Q: What does optB88-vdW//rev-vdW-DF2 give for I* on O-precovered, Si-terminated tetragonal MoSi2(112) (12.1 O/nm²) (slab area 1.24 × 10⁻¹⁴ cm² per cell) (remark: the same calculation in rev-vdW-DF2 missed its lab check on clean surfaces; the surface itself rearranges; the layer has a lower arrangement that the search missed; may include a further rebuilding of the surface)?
A: The Ead (negative = bound) is -2.32 eV and the ΔΔE_ads vs. clean surface (positive = weaker binding) is 0.41 eV.

Q: What does PBEsol ΔSCF on r2SCAN+rVV10 geometries give for a C atom (in C10H18HfNO; bonded to 3 H and N; one of 2 alike) of the adsorbed product of the step O-Hf(C5H5)(NMe2)2* + iPrOH → O-Hf(C5H5)(NMe2)(OiPr)* + HNMe2 (earlier: HfCp(NMe2)3 binds at O-H and loses NMe2 as HNMe2) on α-cristobalite SiO2(101) with 4.9 single silanols per nm² (coverage 0.61 per nm²) (remark: not checked against measurements; the product may have lower forms)?
A: The C 1s binding energy shift vs. C bound to 3 H and N in HfCp(NMe2)3 vapor is 0.07 eV.